With DD-PBE0 on HSE06 geometries, we obtain for the V_Mg–Ga_Mg pair in magnesia (MgO) (charge 0, spin 1/2, about Cs symmetry, nucleus: Mg with 6 O at 2.01 to 2.23 Å, 2.23 Å from the atom with the most spin) (remark: HSE06, which gave the structure, may spread the hole too far; the isotropic part lacks core polarization) a ²⁵Mg isotropic hyperfine coupling constant of 5.04 MHz and an anisotropic ²⁵Mg hyperfine coupling constant b (A∥ = a + 2b) of -0.94 MHz.